Computed values

Crystal & Symmetry & Case & Method & Remark & Result \\
\hline
ZnO & - & Li on the Zn site neighboring N on the O site & HSE06 hybrid DFT & the host may rearrange around Li_Zn–N_O(+4); a level of Li_Zn(0) may be missing; Li_Zn probably holds its hole too weakly here; the host may rearrange around N_O(+3) & E$_b$ for Li$_{\mathrm{Zn}}^{0}$ + N$_{\mathrm{O}}^{+3}$ + h⁺ → (Li$_{\mathrm{Zn}}$-N$_{\mathrm{O}}$)$^{+4}$ (energy released on pairing) 2.95 eV \\
BiSb$_3$Te$_6$ & R$\bar{3}$m & excess electron self-trapped as a small polaron & r2SCAN+rVV10 & no self-trapped carrier was found & trapping energy E$_{trap}$ 0.00 eV \\
fergusonite NbYO$_4$ & C2/c & Nb on the Y site & r2SCAN with HSE06 band edges & further charges may be stable & zero-phonon energy for hole capture at a centre of charge +1 3.22 eV; Franck-Condon shift d$_{FC}$ for capture of a hole by a center of charge +1 0.88 eV; average phonon energy ⟨ħω⟩ for hole trapping at a defect of charge +1 71 meV; Huang–Rhys factor S (lower bound, hole capture, q = +1) 12.4; ΔE$_b$ (classical, nonradiative hole capture, q = +1) 1.58 eV; luminescence band maximum for radiative capture of a hole by the defect with charge +1 2.35 eV \\
marcasite-type RuSb$_2$ (110) & - & Sb-terminated, with Sb and 2 Ru beneath, from the bulk band edges & HSE06 hybrid DFT & - & EA 4.38 eV \\
Ba3Sn2P4 & P21/c & - & r2SCAN+rVV10 & - & ΔH$_f$ -0.96 eV/atom \\
SnNa$_2$K$_3$P$_3$ & Cmce & Sn vacancy & r2SCAN+rVV10 with HSE06 band edges & further charges may be stable & (+2/+1) charge transition level above the VBM 0.52 eV; (+2/+1) charge transition level below the CBM 1.30 eV; (+1/0) charge transition level above the VBM 0.86 eV; (+1/0) charge transition level below the CBM 0.97 eV \\
Mo$_{0.262}$W$_{0.738}$S$_2$ & P6$_3$/mmc & random substitutional alloy & HSE06 hybrid DFT & - & computed band-gap energy (incl. SOC) 1.51 eV; smallest direct gap among the calculated k-points 2.27 eV; computed bandgap bowing coefficient b 0.04 eV \\
BaPF$_7$ & P$\bar{1}$ & interstitial H atom & HSE06 hybrid DFT & - & (+1/-1) charge transition level above the VBM 5.66 eV; (+1/-1) charge transition level below the CBM 3.02 eV \\
Sc7Si2Te2 & Imm2 & (011) surface, ending in Sc over Sc and Te & r2SCAN meta-GGA & - & vacuum work function 3.13 eV \\
ordered Hf$_{0.5}$Zr$_{0.5}$O$_2$ & Pc & Y on the Hf site neighboring Y on the Hf site, atomically ordered alloy & HSE06 hybrid DFT & the host may rearrange around Y_Hf–Y_Hf(+2) & total magnetic moment in charge state +2 2 μ_B \\
BaAsF$_{10}$B (100) & Pnma & terminated by 3 F, with F, As and 3 F beneath, from the bulk band edges & r2SCAN meta-GGA & - & ionization potential (IP) 11.08 eV \\
CoNb$_4$Si (100) & P4/mcc & Nb-terminated, with Nb and Co beneath & r2SCAN meta-GGA & - & vacuum work function 3.73 eV \\
Ne & Fm$\bar{3}$m & Ne diffusion via vacancies, path: the easiest & r2SCAN+rVV10 on a learned potential's paths & - & E$_{mig}$ 0.08 eV \\
BaZnO2 & P3121 & Ba vacancy, in the growth that favours it most & r2SCAN with HSE06 band edges & further charges may be stable & formation energy for E$_F$ in the middle of the band gap 1.42 eV \\
ZnMgLa$_2$Te$_5$ & Cmc2$_1$ & Te vacancy, Wyckoff position 4a (0, 0.29, 0.02) & r2SCAN+rVV10 with HSE06 band edges & further charges may be stable & number of unpaired electrons per defect of charge +2 0.00; number of unpaired electrons per defect of charge +1 1; number of unpaired electrons per defect of charge 0 0.00 \\
HgMg$_2$Se$_3$ & Cc & La on the Hg site & r2SCAN+rVV10 with HSE06 band edges & further charges may be stable & number of unpaired electrons per defect of charge +1 0.00; number of unpaired electrons per defect of charge 0 1 \\